formula & space group & case & functional & remark & result \\
\hline
TiSi4C4Sn & Cm & - & r2SCAN meta-GGA & doubtful: the average over energy may be far from the value at the Fermi level itself, and can even change the other way & DOS within ~0.2 eV of E_F 0.156 states/eV per atom \\
BeHgPbSe4 & Ama2 & - & TM & doubtful: it includes the strain energy of another functional's geometry & E − E(I-4 ordering) 33.17 meV per atom \\
Al2ZnSnN4 & Pm & - & PET-OMAD-S (machine-learned potential) & - & Voigt–Reuss–Hill shear modulus 83.88 GPa; polycrystalline Young's modulus (Hill) 215.6 GPa; ν_H 0.285; longitudinal sound speed in the polycrystalline material 7.385 km s⁻¹; S-wave velocity of the polycrystalline material 4.046 km s⁻¹; Debye characteristic temperature from elastic data 588.1 K \\
ZrHfO4 & R-3m & - & DFT (PBEsol) & - & theoretical band gap 3.45 eV \\
UPb3 & P4/mmm & - & WC & - & net magnetic moment μ 0.00 μ_B/atom \\
CoRu6Cu5 & Immm & - & PET-OMat-S (machine-learned potential) & - & formation energy from the elements 0.36 eV per atom \\
Mn5Ni & Amm2 & +3% uniaxial strain along [010] & SevenNet-0 (machine-learned potential) & - & volume 11.1 Å^3/atom \\
CrPt2Cd & P4/mmm & +1.2% uniaxial strain along [110] & HSE06 hybrid DFT & - & net magnetic moment μ 0.00 μ_B/atom \\
C18H12N2O2 & C2 & at 4 GPa & DFT-LDA & - & theoretical lowest direct band-gap energy E_dir 2.646 eV \\
Cu2CdSiS4 & I-42m & - & DFT (PBEsol) & - & formation energy from the elements -0.55 eV per atom \\
TiV2CN2 & I4/mmm & - & DFT (PBEsol) & - & DOS within ~0.4 eV of E_F 0.639 states/eV per atom; Voigt–Reuss–Hill shear modulus 200.9 GPa; polycrystalline Young's modulus (Hill) 497.0 GPa; maximum phonon frequency at Γ (simulation cell) 720.6 cm⁻¹; ν_H 0.237; longitudinal sound speed in the polycrystalline material 9.924 km s⁻¹ \\
rocksalt TaC & - & -3.6% biaxial strain in the (111) plane, other dimensions held & LAK & - & DOS within ~0.2 eV of E_F 0.270 states/eV per atom; mean magnitude of the group velocity on the Fermi surface 10.90 10⁵ m/s; total energy per atom referenced to zero strain 80.24 meV per atom; mean in-plane normal stress in the tension-positive convention -33.83 GPa \\
C14H4Te12 & P-1 & on the lattice of C14H4Se12 & optB88-vdW & - & theoretical band gap 0.00 eV \\
Ti6O & P-31c & +1% biaxial strain in the (0001) plane & r2SCAN-L & - & DOS within ~0.4 eV of E_F 0.842 states/eV per atom \\
CsMg3CdBi3 & Pmm2 & - & DFT (PBEsol) & - & formation energy from the elements -0.32 eV per atom \\
La2Au3AlSn4 & P-4m2 & - & PET-OMAD-S (machine-learned potential) & without LO-TO splitting & highest optical phonon frequency at Γ 248 cm⁻¹ \\